{"compound": "KSiBO₄", "space_group": "P31c, #159", "method": "r²SCAN", "boron electric field gradient (Vzz) [×10²¹ V/m²]": 0.166, "(Vxx − Vyy)/Vzz at the B site": 0.00, "absolute value of the nuclear quadrupole coupling constant of boron [MHz]": 0.163, "position of the highest-frequency peak in the boron NQR spectrum [MHz]": 0.082}
{"compound": "BaMgAg₂Ga", "space_group": "Imm2, #44", "method": "r²SCAN", "barium electric field gradient (Vzz) [×10²¹ V/m²]": -3.46, "(Vxx − Vyy)/Vzz at the Ba site": 0.50, "absolute value of the nuclear quadrupole coupling constant of barium [MHz]": 19.7, "position of the highest-frequency peak in the barium NQR spectrum [MHz]": 10.3, "magnesium electric field gradient (Vzz) [×10²¹ V/m²]": 0.90, "(Vxx − Vyy)/Vzz at the Mg site": 0.66}
{"compound": "VCrIr₂", "space_group": "P4/mmm, #123", "method": "r²SCAN", "vanadium electric field gradient (Vzz) [×10²¹ V/m²]": -1.02, "(Vxx − Vyy)/Vzz at the V site": 0.00, "absolute value of the nuclear quadrupole coupling constant of vanadium [MHz]": 1.28, "position of the highest-frequency peak in the vanadium NQR spectrum [MHz]": 0.274, "chromium electric field gradient (Vzz) [×10²¹ V/m²]": -1.40, "(Vxx − Vyy)/Vzz at the Cr site": 0.00}
{"compound": "CdGa4P4S", "space_group": "R3m", "method": "r²SCAN", "cadmium electric field gradient (Vzz) [×10²¹ V/m²]": -11.4, "(Vxx − Vyy)/Vzz at the Cd site": 0.00, "sulfur electric field gradient (Vzz) [×10²¹ V/m²]": 7.35, "(Vxx − Vyy)/Vzz at the S site": 0.00, "absolute value of the nuclear quadrupole coupling constant of sulfur [MHz]": 12.3, "position of the highest-frequency peak in the sulfur NQR spectrum [MHz]": 6.17}
{"compound": "Ac₂Fe₂Ge₂C", "space_group": "C2/m, #12", "method": "r²SCAN", "actinium electric field gradient (Vzz) [×10²¹ V/m²]": -10.0, "(Vxx − Vyy)/Vzz at the Ac site": 0.94, "iron electric field gradient (Vzz) [×10²¹ V/m²]": -4.48, "(Vxx − Vyy)/Vzz at the Fe site": 0.50, "germanium electric field gradient (Vzz) [×10²¹ V/m²]": 8.49, "(Vxx − Vyy)/Vzz at the Ge site": 0.79}
{"compound": "BaSeCl", "space_group": "Immm, #71", "method": "r2SCAN+rVV10", "barium electric field gradient (Vzz) [×10²¹ V/m²]": 2.03, "(Vxx − Vyy)/Vzz at the Ba site": 0.57, "absolute value of the nuclear quadrupole coupling constant of barium [MHz]": 11.6, "position of the highest-frequency peak in the barium NQR spectrum [MHz]": 6.09, "selenium electric field gradient (Vzz) [×10²¹ V/m²]": 59.7, "(Vxx − Vyy)/Vzz at the Se site": 0.03}
{"compound": "ScNi5P2", "space_group": "Immm", "method": "r²SCAN", "scandium electric field gradient (Vzz) [×10²¹ V/m²]": 1.25, "(Vxx − Vyy)/Vzz at the Sc site": 0.81, "absolute value of the nuclear quadrupole coupling constant of scandium [MHz]": 6.66, "position of the highest-frequency peak in the scandium NQR spectrum [MHz]": 1.33, "phosphorus electric field gradient (Vzz) [×10²¹ V/m²]": 2.25, "(Vxx − Vyy)/Vzz at the P site": 0.23}
{"compound": "BaCaS₂", "space_group": "R3̄m, #166", "method": "r2SCAN+rVV10", "barium electric field gradient (Vzz) [×10²¹ V/m²]": -5.48, "(Vxx − Vyy)/Vzz at the Ba site": 0.00, "absolute value of the nuclear quadrupole coupling constant of barium [MHz]": 31.3, "position of the highest-frequency peak in the barium NQR spectrum [MHz]": 15.6, "calcium electric field gradient (Vzz) [×10²¹ V/m²]": 0.74, "(Vxx − Vyy)/Vzz at the Ca site": 0.00}
{"compound": "Zr₂V₄Ga₃C₃", "space_group": "C2/c, #15", "method": "r²SCAN", "zirconium electric field gradient (Vzz) [×10²¹ V/m²]": -1.72, "(Vxx − Vyy)/Vzz at the Zr site": 0.45, "absolute value of the nuclear quadrupole coupling constant of zirconium [MHz]": 7.32, "position of the highest-frequency peak in the zirconium NQR spectrum [MHz]": 2.12}
{"compound": "Dy₃Cu₃Sb₄", "space_group": "I4̄3d, #220", "method": "r²SCAN", "copper electric field gradient (Vzz) [×10²¹ V/m²]": 0.40, "(Vxx − Vyy)/Vzz at the Cu site": 0.00, "absolute value of the nuclear quadrupole coupling constant of copper [MHz]": 2.11, "position of the highest-frequency peak in the copper NQR spectrum [MHz]": 1.05, "antimony electric field gradient (Vzz) [×10²¹ V/m²]": -16.7, "(Vxx − Vyy)/Vzz at the Sb site": 0.00}
{"compound": "lithium metagermanate (Li₂GeO₃)", "space_group": "Cmc2₁, #36", "method": "r²SCAN", "lithium electric field gradient (Vzz) [×10²¹ V/m²]": 0.171, "(Vxx − Vyy)/Vzz at the Li site": 0.41, "absolute value of the nuclear quadrupole coupling constant of lithium [MHz]": 0.166, "position of the highest-frequency peak in the lithium NQR spectrum [MHz]": 0.085, "germanium electric field gradient (Vzz) [×10²¹ V/m²]": -12.4, "(Vxx − Vyy)/Vzz at the Ge site": 0.68}
{"compound": "K3Co(NO2)6", "space_group": "Fm-3", "method": "r2SCAN+U", "cobalt electric field gradient (Vzz) [×10²¹ V/m²]": 0.00, "nitrogen electric field gradient (Vzz) [×10²¹ V/m²]": -7.98, "(Vxx − Vyy)/Vzz at the N site": 0.30, "absolute value of the nuclear quadrupole coupling constant of nitrogen [MHz]": 3.95, "position of the highest-frequency peak in the nitrogen NQR spectrum [MHz]": 3.26, "oxygen electric field gradient (Vzz) [×10²¹ V/m²]": -20.9}